We ran HISS+SOC on the (110) surface of As2Ga3P (space group C222_1) (5.3-Å-thick slab) (remark: doubtful: it includes the strain energy of another functional's geometry) and found that its surface energy per unit area is 1.03 J/m2.
We ran rigid-ion Morse (force field) on the (10-10) surface of Ge2O6Zr (space group P-31m) (12.7-Å-thick slab) and found that its surface energy per unit area is 2.28 J/m2.
We ran DFT (PBEsol) on the (10-10) surface of magnesium copper phosphide MgCuP (space group P6_3mc) (10.2-Å-thick slab) and found that its surface energy per unit area is 1.06 J/m2.
We ran r2SCAN meta-GGA on the (001) surface of LiYF4 (space group I41/a) (8.0 Å film) and found that its surface energy per unit area is 0.83 J/m2.
We ran DFT-LDA on the (0001) surface of Rh-In compound Rh2In3 (space group P-3m1) (16.4-Å-thick slab) (remark: doubtful: it includes the strain energy of another functional's geometry) and found that its surface energy per unit area is 1.13 J/m2.
When the (100) surface of Hg5Se2Te3 (space group I-4m2) (9.0-Å-thick slab) is calculated with r2SCAN meta-GGA, the surface energy per unit area is 0.14 J/m2.
When the (0001) surface of Mo-Ir compound MoIr3 (space group P6_3/mmc) (4.4-Å-thick slab) is calculated with mBEEF (remark: doubtful: it includes the strain energy of another functional's geometry), the surface energy per unit area is 2.69 J/m2.
When the (101) surface of Nb3IrPt2 (space group P4/mmm) (10.9 Å film) is calculated with HSE06 hybrid DFT (remark: doubtful: it includes the strain energy of another functional's geometry), the surface energy per unit area is 2.95 J/m2.
We ran DFT (PBEsol) on the (100) surface of LaNiBN (space group P4/nmm) (5.6 Å film) and found that its surface energy per unit area is 1.78 J/m2.
We ran DFT (PBEsol) on the (100) surface of Y-Cu-Ga compound YCu2Ga2 (space group P4/nmm) (6.1-Å-thick slab) and found that its surface energy per unit area is 1.50 J/m2.
We ran PET-MAD-S 1.6 (machine-learned potential) on the (010) surface of calcium gallium germanide Ca3Ga2Ge4 (space group C2/m) (8.2-Å-thick slab) and found that its surface energy per unit area is 0.92 J/m2.
We ran DFT (PBEsol) on the (100) surface of Ba2MgBi2 (space group Cmc21) (5.0 Å film) and found that its surface energy per unit area is 0.57 J/m2.
When the (110) surface of Y-Sc-Ir-Zn compound YScIrZn (space group F-43m) (4.7-Å-thick slab) is calculated with r²SCAN+SOC (remark: doubtful: it includes the strain energy of another functional's geometry), the surface energy per unit area is 1.11 J/m2.
We ran PET-OMat-S (machine-learned potential) on the (311) surface of Rh-Co compound RhCo3 (space group Pm-3m) (5.4-Å-thick slab) and found that its surface energy per unit area is 2.38 J/m2.
We ran r2SCAN meta-GGA on the (11-20) surface of zirconium aluminum nitride Zr2AlN (space group R-3m) (6.4-Å-thick slab) and found that its surface energy per unit area is 1.89 J/m2.
We ran PET-OMat-S (machine-learned potential) on the (10-10) surface of Ba-Ir-Rh-In compound BaIrRh2In4 (space group R-3m) (5.2-Å-thick slab) and found that its surface energy per unit area is 0.80 J/m2.
When the (010) surface of NaCdAs (space group Pnma) (8.9 Å film) is calculated with DFT (PBEsol), the surface energy per unit area is 0.53 J/m2.
When the (10-11) surface of RuPt (space group R-3m) (4.7 Å film) is calculated with r²SCAN+SOC (remark: doubtful: it includes the strain energy of another functional's geometry), the surface energy per unit area is 2.27 J/m2.
We ran HISS on the (110) surface of Rh5CuAl4 (space group P4/mmm) (6.3 Å film) (remark: doubtful: it includes the strain energy of another functional's geometry) and found that its surface energy per unit area is 2.31 J/m2.
We ran rVV10 on the (100) surface of palladium platinum germanide PdPtGe (space group I-4m2) (4.0-Å-thick slab) (remark: doubtful: it includes the strain energy of another functional's geometry) and found that its surface energy per unit area is 1.29 J/m2.
When the (110) surface of MgPtPdAl (space group F-43m) (8.7 Å film) is calculated with HISS (remark: doubtful: it includes the strain energy of another functional's geometry), the surface energy per unit area is 1.23 J/m2.
When the (110) surface of Sr2MgSn (space group Fm-3m) (8.5 Å film) is calculated with DFT (PBEsol), the surface energy per unit area is 0.60 J/m2.
When the (110) surface of titanium aluminum antimonide Ti4AlSb (space group C2/m) (3.4-Å-thick slab) is calculated with r2SCAN meta-GGA, the surface energy per unit area is 1.98 J/m2.
When the (110) surface of TiNb2Mo (space group F-43m) (4.5 Å film) is calculated with PET-OMat-S (machine-learned potential), the surface energy per unit area is 1.94 J/m2.
We ran r2SCAN meta-GGA on the (001) surface of Ca2Ag3In2 (space group C2/m) (19.6 Å film) and found that its surface energy per unit area is 0.89 J/m2.
When the (110) surface of Cu2O3Si (space group Cmc2_1) (4.7-Å-thick slab) is calculated with sX-LDA (remark: doubtful: it includes the strain energy of another functional's geometry), the surface energy per unit area is 0.65 J/m2.
We ran r2SCAN meta-GGA on the (001) surface of GeRu2Si (space group P2_1) (9.5-Å-thick slab) and found that its surface energy per unit area is 2.31 J/m2.
When the (110) surface of HfSiO4 (space group I41/amd) (9.3 Å film) is calculated with DFT (PBEsol), the surface energy per unit area is 1.38 J/m2.
We ran HSE06 hybrid DFT on the (11-20) surface of delafossite CuO2Sc (space group R-3m) (9.6-Å-thick slab) and found that its surface energy per unit area is 1.08 J/m2.
We ran HSE06 hybrid DFT on the (11-20) surface of Co-Au-In compound CoAuIn3 (space group P3m1) (9.0-Å-thick slab) (remark: doubtful: it includes the strain energy of another functional's geometry) and found that its surface energy per unit area is 0.89 J/m2.
When the (110) surface of palladium telluride Pd5Te (space group C2/m) (9.2-Å-thick slab) is calculated with vdW-DF-cx (remark: doubtful: it includes the strain energy of another functional's geometry), the surface energy per unit area is 1.42 J/m2.
When the (111) surface of magnesium ruthenium hydride Mg2RuH6 (space group Fm-3m) (7.6-Å-thick slab) is calculated with vdW-DF-C09 (remark: doubtful: it includes the strain energy of another functional's geometry), the surface energy per unit area is 0.77 J/m2.